First-principles data

At the PBEsol ΔSCF on r²SCAN geometries level, a Pt_i center in corundum (alumina) (charge +4, atom: Al with 6 O at 1.77 to 2.07 Å, 2.4 Å from the defect) (remark: such values missed their lab check, which had only other elements; metastable, as the same atoms form a lower defect) shows a core-level Al 2p binding-energy shift (relative to the perfect crystal) of 1.92 eV.

At the r²SCAN ΔSCF level, the V_Zn-Al_Zn complex in sphalerite zinc selenide (charge -1, atom: Al with 4 Se at 2.35 to 2.43 Å, part of the defect) (remark: such values missed their lab check, which had only other elements) shows a core-level Al 2p binding-energy shift (relative to Al on Zn's site at charge +1) of -0.80 eV, an initial-state part of the Al 2p shift (relative to Al on Zn's site at charge +1) of -0.81 eV and a final-state (screening) part of the Al 2p shift (relative to Al on Zn's site at charge +1) of 0.01 eV.